DFT results

Formula & Symmetry & System & Method & Remark & Result \\
\hline
TiNb2MoN4 & P-6m2 & Sb substituting for Mo, 1 in 4 & DFT (PBE) & - & ΔE$_{sub}$ 5.12 eV \\
ordered In$_{0.4}$Al$_{0.6}$P$_{0.8}$As$_{0.2}$ & R3m & Ge$_{\mathrm{In}}$ center (next to 4 P), sublattice concentration 1/8 & DFT (PBE) & doubtful: it includes the strain energy of another functional's geometry & ΔE$_{sub}$ 1.10 eV \\
silver gallate & P3m1 & neutral Ga$_{\mathrm{Ag}}$ center, 36-atom cell, chemical potentials of the pure elements & DFT-LDA & - & formation enthalpy -3.10 eV \\
ZnAl2P2I2 & Fmm2 & - & PET-MAD-S 1.6+D3(BJ) (machine-learned potential) & - & Hill shear modulus 16.15 GPa; VRH-averaged elastic modulus E 39.73 GPa; ν$_{H}$ 0.230 \\
ordered BeCd$_{0.5}$Zn$_{0.5}$Te$_{1.5}$Se$_{0.5}$ (0 1 0) & Cm & film thickness 6.2 Å & DFT (PBEsol) & - & average nearest-neighbor distance ⟨d$_{NN}$⟩ 2.371 angstrom; separation of the film's two opposite outermost atomic planes 4.579 angstrom; minimum atomic pair distance r$_{min}$ 2.139 angstrom \\
LaGdH$_{6}$ & R$\bar{3}$m & - & DFT (PBEsol) & - & density of states within about 0.4 eV of the Fermi energy 0.134 states/eV per atom; DOS spin polarization near E$_{F}$ -81.31 %; largest single-site spin moment (m$_{max}$) 6.884 μ_B \\
PdNiSi$_{2}$ & Pmm2 & C$_{\mathrm{Si}}$ center (next to 2 Ni, 4 Pd and 4 Si), 6.25% C substitution & SCAN & - & density of states within about 0.4 eV of the Fermi energy 0.278 states/eV per atom \\
MgCdZnO$_{3}$ (11$\bar{2}$0) & P3m1 & film thickness 6.7 Å & DFT (PBE) & - & average nearest-neighbor distance ⟨d$_{NN}$⟩ 1.964 angstrom; separation of the film's two opposite outermost atomic planes 5.531 angstrom; minimum atomic pair distance r$_{min}$ 1.887 angstrom \\
Zr2CN & P4/mmm & Hf substituting for Zr (next to 2 C and 4 N), 1 in 16 & revPBE & doubtful: it includes the strain energy of another functional's geometry & ΔE$_{sub}$ -0.08 eV \\
TiSiC$_{2}$ & P6$_{3}$mc & neutral Si$_{\mathrm{C}}$ center (next to 3 Si and 1 Ti), 32-atom cell, chemical potentials of the pure elements & DFT-LDA & doubtful: it includes the strain energy of another functional's geometry & formation enthalpy 2.17 eV \\
ZrV2CN2 & P3m1 & (11-20) surface, 7.6 Å film & DFT (PBEsol) & - & average nearest-neighbor distance ⟨d$_{NN}$⟩ 1.958 angstrom; separation of the film's two opposite outermost atomic planes 6.284 angstrom; minimum atomic pair distance r$_{min}$ 1.757 angstrom \\
ordered GeS$_{0.5}$Se$_{0.5}$ & P2$_{1}$/m & - & rVV10 & - & hole effective mass m$_{h}$* harmonically averaged over directions 0.607 m_e \\
SnGeSi$_{10}$ & Cm & P$_{\mathrm{Si}}$ center (site 8 of 10), 10% P substitution & DFT (r2SCAN) & - & length of lattice vector a 14.43 angstrom; unit-cell parameter b 3.948 angstrom; lattice parameter c 9.217 angstrom; average distance from the dopant site to its 4 nearest neighbors 2.344 angstrom; relative change in mean atomic volume -1.378 % \\
PtPd$_{2}$NiSi$_{4}$ & Pm & - & PET-OMat-S (machine-learned potential) & - & Hill shear modulus 58.13 GPa; VRH-averaged elastic modulus E 154.7 GPa \\
ThGeSe & I4/mmm & neutral V$_{\mathrm{Th}}$ center, 30-atom host supercell & DFT (r2SCAN) & doubtful & density of states within about 0.4 eV of the Fermi energy 0.307 states/eV per atom \\
ScGaO$_{3}$ (0 0 1) & Pnma & film thickness 10.0 Å & DFT-LDA & - & CBM depth below vacuum 3.98 eV \\